DFT results

aqueous-phase [Zr(C2H3O2)(OH)4(H2O)]−, octahedral, singlet, ligand bound by 1 carboxyl O; ligand, in any protonation state: acetate | ωB97M-V/SMD//B3LYP-D4 with 12 explicit outer waters | total intrinsic atomic orbital charge on the outer waters: -0.44 e
aqueous-phase [CeF5(H2O)2]−, pentagonal bipyramid, 2S+1 = 1 | ωB97M-V/SMD//B3LYP-D4 with 12 explicit outer waters | total intrinsic atomic orbital charge on the outer waters: -0.11 e
[In(NH3)3(H2O)3]³⁺(aq), octahedrally coordinated, singlet spin state | ωB97M-V/SMD//B3LYP-D4 with 12 explicit outer waters | total intrinsic atomic orbital charge on the outer waters: 0.57 e
[La(C4H4O6)(H2O)7]⁺ cation in water, capped square antiprismatic, singlet, ligand bound by 2 carboxyl O, protonated at alcohol O ×2; ligand, in any protonation state: L-tartrate | ωB97M-V/SMD//B3LYP-D4 with 12 explicit outer waters | total intrinsic atomic orbital charge on the outer waters: 0.33 e
[Hf(C2H3O2)(OH)5]2- (solvent: water), pentagonal bipyramidal, singlet, ligand bound by 2 carboxyl O; ligand, in any protonation state: acetate | ωB97M-V/SMD//B3LYP-D4 with 12 explicit outer waters | total intrinsic atomic orbital charge on the outer waters: -0.87 e
aqueous-phase [Cu(C2H4NO2)2]−, T-shaped, singlet, ligand bound by 2 amine N and 1 carboxyl O; ligand, in any protonation state: glycinate | ωB97M-V/SMD//B3LYP-D4 with 12 explicit outer waters | total intrinsic atomic orbital charge on the outer waters: -0.49 e
aqueous [AlBr(H2O)5]²⁺, octahedral, singlet | ωB97M-V/SMD//B3LYP-D4 with 12 explicit outer waters | total intrinsic atomic orbital charge on the outer waters: 0.85 e
[Sc(C2H6O7P2)(H2O)5]⁺ cation in water, capped trigonal prismatic, singlet, ligand bound by 2 phosphoryl O, protonated at alcohol O and phosphoryl O ×2; ligand, in any protonation state: 1-hydroxyethane-1,1-diphosphonate | ωB97M-V/SMD//B3LYP-D4 with 12 explicit outer waters | total intrinsic atomic orbital charge on the outer waters: 0.32 e
[In(C4H5NO4)(H2O)3]⁺ cation in water, octahedral, singlet, ligand bound by 1 amine N and 2 carboxyl O; ligand, in any protonation state: L-aspartate | ωB97M-V/SMD//B3LYP-D4 with 12 explicit outer waters | total intrinsic atomic orbital charge on the outer waters: 0.44 e
aqueous [Cu(C2H2N3)(H2O)5]⁺, octahedral, doublet, ligand bound by 1 ring N; ligand, in any protonation state: 1,2,4-triazole | ωB97M-V/SMD//B3LYP-D4 with 12 explicit outer waters | total intrinsic atomic orbital charge on the outer waters: 0.26 e
[Hf(C3H2O4)2(H2O)3] in aqueous solution, pentagonal bipyramidal, singlet, ligand bound by 4 carboxyl O; ligand, in any protonation state: malonate | ωB97M-V/SMD//B3LYP-D4 with 12 explicit outer waters | total intrinsic atomic orbital charge on the outer waters: 0.24 e
[RhCl(H2O)5]2+ in water, octahedrally coordinated, singlet spin state | ωB97M-V/SMD//B3LYP-D4 with 12 explicit outer waters | total intrinsic atomic orbital charge on the outer waters: 0.76 e
[TiO(C2H4NO2)(OH)3(H2O)]2- (solvent: water), octahedral, singlet, ligand bound by 1 amine N; ligand, in any protonation state: glycinate | ωB97M-V/SMD//B3LYP-D4 with 12 explicit outer waters | total intrinsic atomic orbital charge on the outer waters: -0.83 e
aqueous [NiF(H2O)5]⁺, octahedral, triplet | ωB97M-V/SMD//B3LYP-D4 with 12 explicit outer waters | total intrinsic atomic orbital charge on the outer waters: 0.37 e
[Cr(C3H2O4)(H2O)4]⁺ cation in water, octahedral, quartet, ligand bound by 2 carboxyl O; ligand, in any protonation state: malonate | ωB97M-V/SMD//B3LYP-D4 with 12 explicit outer waters | total intrinsic atomic orbital charge on the outer waters: 0.49 e
[Co(C2H3N3)(OH)(H2O)4]2+ in water, octahedral, singlet, ligand bound by 1 ring N, protonated at ring N; ligand, in any protonation state: 1,2,4-triazole | ωB97M-V/SMD//B3LYP-D4 with 12 explicit outer waters | total intrinsic atomic orbital charge on the outer waters: 0.48 e
[AuBr2(H2O)2]⁺ cation in water, singlet square-planar complex | ωB97M-V/SMD//B3LYP-D4 with 12 explicit outer waters | total intrinsic atomic orbital charge on the outer waters: 0.48 e
[LaCl(H2O)7]2+ in water, square antiprismatic, singlet | ωB97M-V/SMD//B3LYP-D4 with 12 explicit outer waters (remark: a species may have a lower form) | total intrinsic atomic orbital charge on the outer waters: 0.56 e
[Co(C6H6O7)(H2O)3] in aqueous solution, octahedral, quartet, ligand bound by 1 alcohol OH and 2 carboxyl O, protonated at carboxyl O and coordinated alcohol O; ligand, in any protonation state: citrate | ωB97M-V/SMD//B3LYP-D4 with 12 explicit outer waters | total intrinsic atomic orbital charge on the outer waters: 0.17 e
[Ce(C3H2O4)(H2O)8]⁺ cation in water, tricapped trigonal prismatic, doublet, ligand bound by 1 carboxyl O; ligand, in any protonation state: malonate | ωB97M-V/SMD//B3LYP-D4 with 12 explicit outer waters | total intrinsic atomic orbital charge on the outer waters: 0.10 e
[Cu(H3SiO4)(H2O)5]⁺ cation in water, octahedral, doublet, ligand bound by 1 O, protonated at O ×3; ligand, in any protonation state: silicate | ωB97M-V/SMD//B3LYP-D4 with 12 explicit outer waters | total intrinsic atomic orbital charge on the outer waters: 0.38 e
aqueous [Ga(C5H7O2)(H2O)4]²⁺, octahedral, singlet, ligand bound by 2 carbonyl O; ligand, in any protonation state: acetylacetonate | ωB97M-V/SMD//B3LYP-D4 with 12 explicit outer waters | total intrinsic atomic orbital charge on the outer waters: 0.62 e
aqueous-phase [Te(C3H2O4)(OH)5]−, octahedral, singlet, ligand bound by 1 carboxyl O; ligand, in any protonation state: malonate | ωB97M-V/SMD//B3LYP-D4 with 12 explicit outer waters | total intrinsic atomic orbital charge on the outer waters: -0.15 e
aqueous-phase [Ni(C4H3O6)(H2O)3]−, octahedral, triplet, ligand bound by 1 alcohol O and 2 carboxyl O, protonated at alcohol O; ligand, in any protonation state: L-tartrate | ωB97M-V/SMD//B3LYP-D4 with 12 explicit outer waters | total intrinsic atomic orbital charge on the outer waters: -0.20 e